zinc-blende boron nitride, antisite N on the B sublattice, charge -1, spin 1/2, about Cs symmetry, nucleus: B with 4 N at 1.54 to 1.56 Å, 4.23 Å from the atom with the most spin, mean of 2 alike by HSE (remark: in a test radical the isotropic part was over 25% off the all-electron value) => ¹¹B Fermi contact term A_iso 3.17 MHz, b(¹¹B) (A∥ = a + 2b) 0.96 MHz